Calculated properties

## SrMnRhGe2(103) surface [I-4m2, no. 119], terminated by Mn over Ge
r2SCAN results
electron work function: 3.4 eV

## NiCuSb2(10-11) surface [P-3m1, no. 164], terminated by a half-occupied layer of Ni over Sb
r2SCAN results
electron work function: 4.6 eV

## Y3ScAl4(100) surface [P4/mmm, no. 123], terminated by a half-occupied layer of Al over Y3Sc
r2SCAN results
electron work function: 3.8 eV

## TiAl2(001) surface [Cmmm, no. 65], terminated by 3 Al over Ti2Al
r2SCAN results
electron work function: 4.1 eV

## YbOs2Si2(101) surface [I4/mmm, no. 139], terminated by a half-occupied layer of Yb over Os
r2SCAN results
electron work function: 3.8 eV

## LaFe2Si2(001) surface [I4/mmm, no. 139], terminated by Si over 2 Fe
r2SCAN results
electron work function: 5.0 eV

## YCrB4(100) surface [Pbam, no. 55], terminated by B (out of YCrB2) over B, YCrB (out of YCrB2) and B
r2SCAN results
electron work function: 4.4 eV

## Li13Sn5(10-11) surface [P-3m1, no. 164], terminated by Li over Li, Li, Li, Sn, Li, Li and Sn
r2SCAN results
electron work function: 2.8 eV